Formula; Symmetry; System; Theory; Remark; Result
Mg4VN4; P-43m; -1.2% biaxial strain in the (110) plane; PBEsol; -; volume per atom 12 Å3/atom
In2Ga2SSe3; P3m1; -1% biaxial strain in the (0001) plane; PBE+D3(BJ); -; volume per atom 26 Å3/atom
monoclinic ZnSr2TeO6; No. 12; -; SevenNet-0+D3(BJ) (machine-learned potential); without LO-TO splitting; ω_max(Γ) 703 cm^-1
orthorhombic WTi2VO8 (tungsten titanium vanadium oxide); No. 21; -; SevenNet-0 (machine-learned potential); doubtful: it relaxed to a cell whose proportions differ from the given one's by over 8%; softest optical mode frequency at q = 0 (negative if unstable) 63.50 cm^-1
Sr3AlN3; P63/m; on the lattice of Sr3GaN3; PBEsol; -; calculated minimum direct energy gap 0.529 eV
monoclinic ordered ZnS0.75Se0.25; No. 6; -; HSE06@PBE; -; calculated minimum direct energy gap 2.984 eV
trigonal Ga2AlP3 (gallium aluminum phosphide); No. 156; +2% biaxial strain parallel to (0001); CHGNet 0.3.0 (machine-learned potential); -; volume per atom 21 Å3/atom
cubic Mg-Ag-Cd compound Mg2AgCd; No. 225; -; PET-MAD-S 1.6 (machine-learned potential); -; softest optical mode frequency at q = 0 (negative if unstable) 79.27 cm^-1
rhombohedral NbScPS2; No. 160; -0.5% biaxial strain parallel to (0001); optB88-vdW; -; "mean density of states in a window of roughly ±0.2 eV centred on EF 0.476 states/eV per atom; E_strained − E_unstrained 0.469 meV per atom; half-trace of the in-plane stress tensor (compression negative) -0.878 GPa"
tetragonal Pb-Ga compound PbGa4; No. 125; -; PBEsol; -; "ρ_calc 7.561 g/cc; average nearest-neighbor distance ⟨dNN⟩ 2.793 Å; average nearest-neighbor distance at the 8-coordinate Pb site 3.146 Å"
monoclinic ordered WS0.5Se1.5; No. 10; +1% biaxial strain parallel to (001); GFN1-xTB (tight binding); -; volume per atom 19 Å3/atom
trigonal Al3NPAs; No. 156; uniaxial strain ε = -1.2% along [0001]; r2SCAN+D4; -; "E_strained − E_unstrained 1.674 meV per atom; σ_uniaxial (tensile > 0) -2.528 GPa"